ωB97M-V//ωB97X-D3(BJ) run on gaseous C4H3O (SMILES [c]1ccoc1) (remark: not checked against measurements) finished: IE_ad = 8.87 eV
ωB97M-V//ωB97X-D3(BJ) run on gaseous YCl2(AsH3), name: (arsine)dichloroyttrium (remark: not checked against measurements) finished: IE_ad = 5.58 eV
r²SCAN-D4//ωB97X-D3(BJ) run on gaseous AlH2(NH2), name: amidodihydridoaluminium (remark: not checked against measurements) finished: IE_ad = 9.29 eV
ωB97M-V//ωB97X-D3(BJ) run on gaseous IrO2Br2, name: dibromodioxoiridium (remark: not checked against measurements; unsure, as CCSD(T) disagrees) finished: IE_ad = 9.67 eV, adiabatic EA = 4.23 eV
PBE0-D3(BJ)//ωB97X-D3(BJ) run on gaseous CF3, name: trifluoromethyl radical finished: IE_ad = 9.08 eV
ωB97M-V//ωB97X-D3(BJ) run on gaseous Cd, name: cadmium atom (remark: not checked against measurements) finished: IE_ad = 8.80 eV
ωB97M-V//ωB97X-D3(BJ) run on gaseous Sc(SiMe3)Cl, name: chloro(trimethylsilyl)scandium (remark: not checked against measurements) finished: adiabatic ionization energy (rearranged cation) = 5.90 eV
ωB97M-V//ωB97X-D3(BJ) run on gaseous MoCl4Br, name: bromotetrachloromolybdenum (remark: not checked against measurements) finished: IE_ad = 9.37 eV, vertical electron affinity EA_v = 3.98 eV
ωB97M-V//ωB97X-D3(BJ) run on gaseous Mg(NCO), name: (isocyanato)magnesium (remark: not checked against measurements) finished: IE_ad = 7.68 eV
PBE0-D3(BJ)//ωB97X-D3(BJ) run on gaseous CoCl2(NMe3), name: dichloro(trimethylamine)cobalt (remark: not checked against measurements; a ground state's spin is unsure) finished: adiabatic IP (cation fragments into a weakly bound complex) = 8.65 eV
ωB97M-V//ωB97X-D3(BJ) run on gaseous CH3CHFCH2 (remark: not checked against measurements) finished: adiabatic ionization energy (rearranged cation) = 6.72 eV
ωB97M-V//ωB97X-D3(BJ) run on gaseous SnF3(OH2), name: aquatrifluorotin (remark: not checked against measurements) finished: IE_ad = 8.28 eV